Simulation summary

formula, space group, functional, bandgap calculated with spin–orbit coupling (SOC) [eV]
Ca3Np2PuN6, C2/m, r2SCAN meta-GGA, 0.00
FeTa2B2, Cmmm, r2SCAN meta-GGA, 0.00
BiAlS2, P2/c, r2SCAN meta-GGA, 0.00
Ta2PtSe6, C2/m, HSE06 hybrid DFT, 0.00
Sr2AgSn5, I4mm, r2SCAN meta-GGA, 0.00
NiCoSb6, C2/m, r2SCAN meta-GGA, 0.00
Y2Pt4ZnAl3, P-4m2, r2SCAN meta-GGA, 0.00
Al3Cr2Ta4C3, C2/c, r2SCAN meta-GGA, 0.00
BiPtHf6, Pm-3, r2SCAN meta-GGA, 0.00
Pd5Ag2Sn, I4/mmm, r2SCAN meta-GGA, 0.00
Ti2Co2Au, P4/mbm, r2SCAN meta-GGA, 0.00
Cs4CaCd3Br12, Im-3m, HSE06 hybrid DFT, 2.87
PtSc2, P-62m, r2SCAN meta-GGA, 0.00
AuSc4CSb, Cmcm, r2SCAN meta-GGA, 0.00
Ag2SbSeS2, Cmc2_1, HSE06 hybrid DFT, 0.00
BiGaSr2Sb, Pmmn, HSE06 hybrid DFT, 0.00
AuBa5P, P2_1/m, r²SCAN+rVV10, 0.00
La3Ir3Ga, Cmcm, r2SCAN meta-GGA, 0.00
La2Rh3PtGa4, P-4m2, r2SCAN meta-GGA, 0.00
Tl2HgS, R3m, HSE06 hybrid DFT, 0.00
TiRhCuSn, F-43m, r2SCAN meta-GGA, 0.00
GaNaPo2, I4/mcm, r²SCAN+rVV10, 0.00
Au4La3Sr, P4/mmm, r2SCAN meta-GGA, 0.00
Bi2AuAs, R3m, r²SCAN+rVV10, 0.00